When gaseous Mg(OH) (name: hydroxomagnesium) is calculated with PBE0-D3(BJ)//ωB97X-D3(BJ) (remark: not checked against measurements), the vertical ionization energy is 7.62 eV, the adiabatic ionization energy is 7.54 eV, the vertical electron affinity is 1.02 eV, the adiabatic electron affinity is 1.11 eV and the anion vertical detachment energy is 1.15 eV. When gaseous ZrMe(OMe) (name: methoxo(methyl)zirconium) is calculated with PBE0-D3(BJ)//ωB97X-D3(BJ) (remark: not checked against measurements; a ground state's spin is unsure), the vertical ionization energy is 6.23 eV, the adiabatic ionization energy is 5.87 eV, the vertical electron affinity is 0.45 eV and the adiabatic electron affinity is 0.53 eV. We ran ωB97M-V//ωB97X-D3(BJ) on gaseous BMeF (name: fluoro(methyl)boron) (remark: not checked against measurements) and found that its vertical ionization energy is 8.24 eV, its vertical electron affinity is 0.13 eV, its adiabatic electron affinity is 0.41 eV and its anion vertical detachment energy is 0.67 eV. We ran B2GP-PLYP-D3(BJ)//ωB97X-D3(BJ) on gaseous Ru(CO)4(NMe3) (name: tetracarbonyl(trimethylamine)ruthenium) (remark: not checked against measurements) and found that its vertical ionization energy is 7.88 eV, its adiabatic ionization energy is 6.95 eV, its adiabatic electron affinity (the anion is in loosely held pieces) is 1.01 eV and its anion vertical detachment energy (the anion is in loosely held pieces) is 2.63 eV. When gaseous Me2C=CH2 (name: isobutene) is calculated with r2SCAN-D4//ωB97X-D3(BJ) (remark: this method's mean absolute error is over its lab check's limit), the vertical ionization energy is 9.13 eV. When gaseous Zn(NEtMe)2 (name: bis(ethylmethylamido)zinc) is calculated with r2SCAN-D4//ωB97X-D3(BJ) (remark: not checked against measurements), the vertical ionization energy is 6.91 eV and the adiabatic ionization energy is 6.56 eV. When gaseous Ta(O)H2 (name: dihydridooxotantalum) is calculated with ωB97M-V//ωB97X-D3(BJ) (remark: not checked against measurements), the vertical ionization energy is 8.52 eV and the adiabatic ionization energy is 8.18 eV. We ran ωB97M-V//ωB97X-D3(BJ) on gaseous AsH2I (name: iodoarsine) and found that its vertical ionization energy is 9.26 eV. When gaseous Pd(allyl) (name: (allyl)palladium) is calculated with r2SCAN-D4//ωB97X-D3(BJ) (remark: not checked against measurements), the vertical ionization energy is 6.49 eV, the adiabatic ionization energy is 6.35 eV, the adiabatic electron affinity (the anion is rearranged) is 0.99 eV and the anion vertical detachment energy (the anion is rearranged) is 1.27 eV. When gaseous AsO2(OH) (name: hydroxodioxoarsenic) is calculated with B2GP-PLYP-D3(BJ)//ωB97X-D3(BJ) (remark: not checked against measurements), the vertical ionization energy is 12.20 eV, the adiabatic ionization energy is 11.59 eV, the vertical electron affinity is 0.86 eV, the adiabatic electron affinity is 2.32 eV and the anion vertical detachment energy is 3.34 eV. When gaseous HfMe (name: methylhafnium) is calculated with r2SCAN-D4//ωB97X-D3(BJ) (remark: not checked against measurements), the vertical ionization energy is 6.35 eV, the adiabatic ionization energy is 6.30 eV and the vertical electron affinity is 0.28 eV. When gaseous MgCl(OH) (name: chloro(hydroxo)magnesium) is calculated with CCSD(T)//ωB97X-D3(BJ) (remark: not checked against measurements), the vertical ionization energy is 11.31 eV, the adiabatic ionization energy is 10.90 eV, the vertical electron affinity is 0.21 eV, the adiabatic electron affinity is 0.65 eV and the anion vertical detachment energy is 1.34 eV. We ran r2SCAN-D4//ωB97X-D3(BJ) on gaseous Cu(allyl) (name: (allyl)copper) (remark: not checked against measurements) and found that its vertical ionization energy is 7.71 eV, its adiabatic ionization energy is 7.30 eV, its vertical electron affinity is 0.73 eV, its adiabatic electron affinity (the anion is rearranged) is 0.79 eV and its anion vertical detachment energy (the anion is rearranged) is 0.84 eV. We ran ωB97M-V//ωB97X-D3(BJ) on gaseous Si(NCO) (name: (isocyanato)silicon) (remark: not checked against measurements) and found that its vertical ionization energy is 6.91 eV, its adiabatic ionization energy is 6.72 eV, its vertical electron affinity is 0.99 eV, its adiabatic electron affinity is 1.15 eV and its anion vertical detachment energy is 1.30 eV. We ran CCSD(T)//ωB97X-D3(BJ) on gaseous MnOBr (name: bromooxomanganese) (remark: not checked against measurements) and found that its vertical ionization energy is 10.35 eV, its adiabatic ionization energy (the cation is rearranged) is 9.50 eV, its vertical electron affinity is 2.70 eV, its adiabatic electron affinity is 2.84 eV and its anion vertical detachment energy is 2.97 eV. When gaseous SiF(OEt) (name: ethoxofluorosilicon) is calculated with r2SCAN-D4//ωB97X-D3(BJ) (remark: not checked against measurements), the vertical ionization energy is 9.67 eV and the adiabatic ionization energy is 9.03 eV.